Computed values

MoCoNiCu in I-4m2, tetragonal
functional: AM05
calculated band gap: 0.00 eV

galena (lead sulphide), (110) surface, t_film = 8.3 Å
functional: HSE06
calculated band gap: 1.96 eV
lab value: bulk PbS (Fm-3m): band gap 0.41 eV (direct)

WNi in P4/mmm, (101) surface, 10.8 Å film
functional: PBEsol
calculated band gap: 0.00 eV

(110) zinc blende Si0.5Ge0.5 surface in F-43m, cubic, film thickness: 13.8 Å, termination: H
functional: HSE06@PBE
calculated band gap: 1.51 eV
lab value: Si0.5Ge0.5 (alloy, amorphous): optical gap 1.45 eV (film, hydrogenated a-Si,Ge:H, about 50 at.% Ge, glow discharge, Tauc plot)

ordered In0.5Ga0.5Se in P63mc, hexagonal, nanosheet, 4 layers thick
functional: PBE+D3(BJ)
calculated band gap: 0.58 eV

LiSc in C2/m, monoclinic
functional: optB86b-vdW
calculated band gap: 0.00 eV

HfSSe in P3m1, trigonal, nanosheet, 2 layers thick
functional: HSE06@PBE
calculated band gap: 1.44 eV

LaYO3 (lanthanum yttriate) in R32, rhombohedral
functional: WC
calculated band gap: 3.83 eV

BiSbTe3 in R3m
functional: PBE+D3
remark: doubtful: the gap is so narrow that the bands may be crossed or inverted
calculated band gap: 0.06 eV

monoclinic arsenic(III) selenide, nanosheet, 3 layers thick
functional: PBE0@PBE
calculated band gap: 2.91 eV
lab value: bulk As2Se3 (monoclinic, P21/c): optical gap 2.0 eV (single crystal, 10 K, direct-transition fit to absorption edge)

Ti5CoIn2N2 in I4/mmm
functional: HSE06
remark: not the ground state
calculated band gap: 0.00 eV

GaAl2N3, (010) film, about 14 Å thick ({110} on the underlying cubic axes), with In for the outermost Al
functional: LDA
calculated band gap: 0.41 eV

TiSi2 (titanium disilicide) in P21/m, monoclinic
functional: PBE
calculated band gap: 0.00 eV
lab value: TiSi2 (face-centred orthorhombic, Fddd): band gap 0 eV (a metal, no gap)

ordered InTe0.5Se0.5 in P3m1, trigonal, nanosheet, 1 monolayer
functional: r2SCAN+D3(BJ)
calculated band gap: 1.58 eV

AlGa2B3N6 in Cm
functional: HSE03
calculated band gap: 4.05 eV

(110) zinc blende magnesium selenide surface, t_film = 10.5 Å
functional: HSE06@PBE
calculated band gap: 3.65 eV
lab value: bulk MgSe (zinc blende, F-43m): band gap 4.05 eV (300 K)